Calculated properties

r2SCAN on HSE06 geometries predicts that F on O's site next to N on O's site in monoclinic ZrO2 (P21/c) (charge -1, spin 1/2, on the O site with 4 Zr at a mean 2.21 Å and the O site with 3 Zr at a mean 2.09 Å, about C1 symmetry, nucleus: Zr with 7 O at 2.05 to 2.30 Å, 3.3 Å from the atom with the most spin) (remark: hardly checked against measurements for such a metal; much of the isotropic part may be the PAW potential's error; the isotropic part is numerically unsure by about 3 MHz; the orbital term is left out, and may be large; the isotropic part lacks core polarization; in a test radical the isotropic part was over 25% off the all-electron value) has a ⁹¹Zr Fermi contact term A_iso of 12.4 MHz.